Calculated properties

r²SCAN with HSE06 band edges predicts that a fluorine substitutional on oxygen in BaGeO6Te in P-6c2 (in the growth that favours it most) has a formation energy with Fermi level at valence band top (charge +1) of -1.88 eV, a formation energy with Fermi level at valence band top (charge 0) of 1.81 eV and a formation energy with Fermi level at valence band top (charge -1) of 5.54 eV. r²SCAN with HSE06 band edges gives Si on As's site in BaAs2O6 in C2/c (site 4e at 0 0.53 0.25, in the growth that favours it most) (remark: further charges may be stable) a formation energy with Fermi level at valence band top (charge +1) of 2.78 eV, a formation energy with Fermi level at valence band top (charge 0) of 2.25 eV and a formation energy with Fermi level at valence band top (charge -1) of 3.73 eV. r²SCAN with HSE06 band edges predicts that a magnesium substitutional on erbium in ErH2K3O10Si3 in Pnma (in the growth that favours it most) (remark: further charges may be stable) has a formation energy with Fermi level at valence band top (charge 0) of 1.03 eV and a formation energy with Fermi level at valence band top (charge -1) of 3.21 eV. r²SCAN with HSE06 band edges gives a selenium-site vacancy in defect chalcopyrite Ga2Se4Zn in I-4 (in the growth that favours it most) a formation energy with Fermi level at valence band top (charge +2) of 0.11 eV, a formation energy with Fermi level at valence band top (charge +1) of 1.33 eV, a formation energy with Fermi level at valence band top (charge 0) of 1.81 eV, a formation energy with Fermi level at valence band top (charge -1) of 4.08 eV and a formation energy with Fermi level at valence band top (charge -2) of 5.92 eV. r²SCAN with HSE06 band edges gives interstitial H in orthorhombic LaYO3 in Pnma (in the growth that favours it most) (remark: further charges may be stable) a formation energy with Fermi level at valence band top (charge +1) of -1.97 eV and a formation energy with Fermi level at valence band top (charge -1) of 5.39 eV. r²SCAN with HSE06 band edges predicts that a praseodymium substitutional on lanthanum in La2O4Sr in Fd-3m (in the growth that favours it most) has a formation energy with Fermi level at valence band top (charge 0) of -0.05 eV. r²SCAN with HSE06 band edges predicts that a fluorine substitutional on selenium in Pd3Se8Ta2 in Pbam (site 4h at 0.07 0.38 0.5, in the growth that favours it most) has a formation energy with Fermi level at valence band top (charge +1) of 0.89 eV and a formation energy with Fermi level at valence band top (charge -1) of 2.60 eV. r²SCAN+rVV10 with HSE06 band edges gives interstitial H in K2AgSb in Cmcm (in the growth that favours it most) (remark: further charges may be stable) a formation energy with Fermi level at valence band top (charge +1) of 0.61 eV and a formation energy with Fermi level at valence band top (charge -1) of 2.57 eV.